Q: What does DD-PBE0 on HSE06 geometries give for a vanadium atom occupying an indium lattice site in bixbyite In2O3 [Ia-3] (charge 0, spin 1, on the In site with 6 O at a mean 2.19 Å, about C2 symmetry, nucleus: In with 6 O at 2.13 to 2.24 Å, 3.82 Å from the atom with the most spin, mean of 2 alike) (remark: the isotropic part lacks core polarization)?
A: The A_iso(¹¹⁵In) is 13.9 MHz and the b(¹¹⁵In) (A∥ = a + 2b) is 0.59 MHz.